| Compound | Space group | System | Method | Remark | Result |
|---|---|---|---|---|---|
| monoclinic hafnium oxide | P2₁/c, #14 | Al–N defect pair (Al_{Hf}–N_{O}) | HSE06 hybrid DFT | - | pair binding energy (energy released on pairing) for Al_{Hf}⁻ + N_{O}⁴⁺ -> (Al_{Hf}-N_{O})³⁺ 3.17 eV; pair binding energy (energy released on pairing) for Al_{Hf}⁻ + N_{O}⁻ -> (Al_{Hf}-N_{O})²⁻ -0.32 eV |
| monoclinic zirconia | - | C–H defect pair (C_{O}–Hᵢ) | r2SCAN meta-GGA | C_O–H_i(+7) may not be converged; C_O(+6) may not be converged | pair binding energy (energy released on pairing) for C_{O}⁶⁺ + Hᵢ⁺ -> (C_{O}-Hᵢ)⁷⁺ -0.59 eV |